crystal	symmetry	system	experiment	method	remark	result
Co4PtAl5	P4/mmm	-	-	SevenNet-l3i5 (machine-learned potential)	-	lowest ω_opt(Γ) (< 0 if imaginary) 57.75 cm^-1
CdMoF6	R-3	(0001)-plane biaxial strain: -0.8%	-	r2SCAN	-	magnetic moment per atom 0.25 Bohr magnetons per atom
HfFeCd4	F-43m	-	-	PBEsol+DMFT	not the ground state	theoretical E_gap 0.00 eV
InGaSe2	R-3m	-	-	PET-OMat-S (machine-learned potential)	-	relative energy E_rel (reference: P4/mmm ordering) -24.23 meV per atom
TlNO2	P3_121	(0001)-plane biaxial strain: +2.4%	-	MACE-MPA-0 (machine-learned potential)	-	atomic volume 18.5 Å3/atom
Fe2Co4AlIn	P4/nmm	-	-	MS-PBEl	-	magnetic moment per atom 1.26 Bohr magnetons per atom
AgInMnTe2	I-4m2	-	-	r2SCAN	doubtful	effective mass of electrons 0.36 m0
CTe2	P4_2/mnm	at 0.5 gigapascals	-	PBEsol+D3(BJ)	doubtful: the gap is so narrow that the bands may be inverted	effective mass of electrons 0.30 m0
β-O	R-3m	(0001)-plane biaxial strain: -1%	-	HSEsol	-	theoretical E_gap 4.15 eV
Ti2Ni3	Cmcm	+2% uniaxial strain along [100]	-	MACE-MPA-0 (machine-learned potential)	-	atomic volume 13.0 Å3/atom
tetragonal perovskite BaTiO3	-	uniaxial strain ∥ [110]: +2.4%	unstrained BaTiO3 (P4mm): smallest direct gap = 3.05 eV (298 K, optical absorption)	GW (G0W0@PBE)	-	theoretical lowest direct bandgap 3.379 eV
HgIn2S4	I-4	-	-	PBEsol+D3	-	elastic stiffness coefficient c13 33.20 GPa; elastic stiffness coefficient c33 52.21 GPa; elastic stiffness coefficient c44 26.74 GPa; Poisson's ratio (Voigt–Reuss–Hill average) 0.308; longitudinal wave speed c_L in a polycrystal 3.359 km s⁻¹; transverse elastic wave velocity in the polycrystal 1.771 km s⁻¹
TiPt2S4Te2	C2/m	-	-	MVS	doubtful: the gap is so narrow that the bands may be inverted	hole effective mass m_h* harmonically averaged over directions 0.291 m0
LaLu5Ru4Ni2	I4/mmm	-	-	HSEsol	-	density of states N(E) averaged over approximately E_F ± 0.4 eV 0.354 states/eV per atom
Ru2CoPt4Cu	P4/mmm	-	-	HSE06	doubtful	atomic volume 14.5 Å3/atom
KGaSiS4	I-4	-	-	PBEsol	doubtful	effective mass of electrons 1.37 m0